* thermal ALD of Ir on Ir(211) using sequential pulses of CpIr(cod), O3 and H2, doses: 10 Pa for 2 s then 100 Pa for 10 s then 100 Pa for 10 s, with 5 s purges, cod: 1,5-cyclooctadiene: a mean-field microkinetic model on rev-vdW-DF2 (worse than guessing on published processes) (remark: this model missed its lab check; every site acts as a step edge in the model; the precursor already loosens a ligand as it lands; the model has no sink for the precursor's carbon, so any that stays limits growth; no sign that the precursor is stable; rests on which adsorbates are assumed to crowd each other; the precursor may go on decomposing, so the real window may end far lower; the film may be impure; by-products leave only because the model's crowding weakens their binding; near this end, the outcome rests on a by-product's vapour pressure, which is very unsure; near this end, etching may be this functional's error) top of the ALD temperature window over a 50 to 400 °C sweep 375 °C